Formula  Space group  Case  Theory  Remark  Result
ReCrLi₄O₆  C2, No. 5  -  r2SCAN+rVV10  -  cell volume per atom 8.5 Å³/atom
CoAgF₃  R-3c, No. 167  start: HSE06  spin-polarised G0W0 from HSE06  -  HSE06+G0W0 offset of the lowest empty d level above the conduction band minimum 3.01 eV
CuAl2-type FeGe₂  -  -  r²SCAN  -  ΔH_f 0.10 eV atom⁻¹
Rh₆YNaB₄  P6/mmm, No. 191  -  r²SCAN  -  cell volume per atom 12.8 Å³/atom
MnRbCsF₆  F-43m, No. 216  -  r2SCAN+U  -  ΔH_f -2.94 eV atom⁻¹
PdNiHf₄  P4/nbm, No. 125  -  PBE  -  crystallographic density D_x 12.84 g/cm³; crystal binding energy relative to isolated atoms 6.08 eV atom⁻¹; total density of states (TDOS) at E_F 0.94 per eV per atom
Mn₃NaCs₂P₃  P4/nmm, No. 129  -  r2SCAN+rVV10  -  computed band-gap energy 0.84 eV
EuNiCuP2  I-4m2  -  r²SCAN  -  computed band-gap energy 0.00 eV
half-Heusler SnPtTi  -  -  r²SCAN  -  crystallographic density D_x 10.14 g/cm³; energy above the convex hull of competing phases -263 meV per atom; crystal binding energy relative to isolated atoms 5.48 eV atom⁻¹
rhombohedral NaAsF₆  R-3, No. 148  -  the RPA on formation and cohesion (on PBEsol's orbitals)  from grey As  RPA energy of formation ΔE_f -2.50 eV atom⁻¹
Fe₂SbSe₄Br  I4/m, No. 87  -  r2SCAN+rVV10  -  crystallographic density D_x 5.18 g/cm³; crystal binding energy relative to isolated atoms 3.46 eV atom⁻¹
CoCrAsO6  P42nm  -  PBE  -  cell volume per atom 9.4 Å³/atom
Lu2TaC2  P-3m1  -  r2SCAN+rVV10  -  cell volume per atom 15.6 Å³/atom
cryolite-type MnNa₃F₆  -  -  r2SCAN+U  -  ΔH_f -2.95 eV atom⁻¹
CdCs₂GeTe₄  I-42m, No. 121  -  r²SCAN  -  net magnetic moment μ 0.00 μB per atom
CaSrBaP₂  P3m1, No. 156  -  HSE06 with spin-orbit coupling  -  computed band-gap energy 2.14 eV